tetragonal Pt₂NiCo (No. 123), (103) slab | r2SCAN | work function 4.7 eV
Hf4ZrC4 (P-1), (1-20) surface | r2SCAN | work function 3.5 eV
MnFe8 (I4/mmm), (101) surface | r2SCAN | work function 4.1 eV
rock-salt InP (Fm-3m), (210) surface | r2SCAN | work function 4.7 eV [lab value: InP (F-43m): work function = 4.8 eV]
cubic CuTeSe (No. 198), (100) slab | RPBE | work function 4.8 eV
ZrNb2Tc (Immm), (112) surface | r2SCAN | work function 4.3 eV
tetragonal Pd₆MgU (No. 123), (112) slab | r2SCAN | work function 4.2 eV
monoclinic Zr₈N₅ (No. 12), (111̄) slab | r2SCAN | work function 3.2 eV
tetragonal Cu₉BaSi₄ (No. 140), (001) slab | r2SCAN | work function 2.8 eV
Heusler AlHfNi₂, (211) slab, no spin | r2SCAN | work function 3.9 eV
tetragonal Ir₅Sc₂GeB₂ (No. 127), (111) slab | r2SCAN | work function 4.0 eV
monoclinic Al₂Ga₂Mn₃ (No. 12), (203̄) slab | r2SCAN | work function 4.4 eV